First-principles data

| Formula | Space group | Functional | Result |
|---|---|---|---|
| CaMgO5Rh2 | P2_1/m, monoclinic | r2SCAN | calculated smallest direct gap 1.43 eV |
| CmPS3 | P2_1/m, monoclinic | HSE06+D3 | calculated smallest direct gap 2.06 eV; mass per unit volume 6.50 g/cc |
| Ca2O5Sc2 | Cmcm, orthorhombic | HSE06 | calculated smallest direct gap 5.07 eV |
| FeO3V | R3c, rhombohedral | r2SCANh | calculated smallest direct gap 1.82 eV; mass per unit volume 5.13 g/cc; energy above the convex hull of competing phases 14 meV/atom |
| CuO7W2 | C2/c, monoclinic | r2SCAN+rVV10 | calculated smallest direct gap 1.05 eV |
| N2O6Ti | P-1, triclinic | r2SCAN+U+rVV10 | calculated smallest direct gap 2.84 eV |
| Al3HO5 | Cc, monoclinic | HSE06 | calculated smallest direct gap 7.96 eV |
| Bi2Co2O5 | Pca2_1, orthorhombic | r2SCAN+U+rVV10 | calculated smallest direct gap 1.31 eV |